Calculated properties

Li2HfO3 (C2/m) | LDA | total (electronic + ionic) dielectric constant 16.3
Ba2ZrTiO6 (Fm-3m), at 10 GPa | PBE (remark: doubtful) | total (electronic + ionic) dielectric constant 66.3
t-zirconia, -3% biaxial strain in the (110) plane | PBE | total (electronic + ionic) dielectric constant 45.6; vs measured: unstrained ZrO2 (tetragonal, P42/nmc): static permittivity = 26 (ceramic, 298 K, at 100 kHz)
lithium gallate (P4_12_12), on the lattice of LiAlO2 | PBEsol | total (electronic + ionic) dielectric constant 6.5; vs measured: unstrained LiGaO2 (Pna21): static permittivity = 8.5 (for longitudinal-wave transducer element)
strontium carbide-II | PBE | total (electronic + ionic) dielectric constant 9.3
ZnSe (P4/nmm), -1.5% biaxial strain in the (001) plane | PBE+D3(BJ) | total (electronic + ionic) dielectric constant 12.1; vs measured: unstrained ZnSe (F-43m): static permittivity = 9.2 (300 K)
cubic magnesium hexafluorozirconate, at 10 GPa | PBE | total (electronic + ionic) dielectric constant 5.9
sulvanite Cu3NbTe4 (P-43m) | PBEsol | total (electronic + ionic) dielectric constant 11.1